Computed values

HfO₂(-111) (monoclinic, hydroxylated, terminal OH 2.3/nm², bridging OH 2.3/nm²), gain peak (mostly the O-H stretch of hydrogen-bonded OH bonded to three Hf) in the infrared difference spectrum (after less before, reacting groups only, field normal to the surface, 20 cm-1 line width) of the step O-H* + O-MoO2Cl* → (O)2MoO2* + HCl (earlier: MoO2Cl2 binds at O-H and loses Cl as HCl), 1.3 nm² surface cell | r2SCAN+rVV10 (remark: not checked against measurements; other bonds also changed, which the equation doesn't show; the product may have lower forms) | ΔIIR gained per cell (equal-height single line) 45 km/mol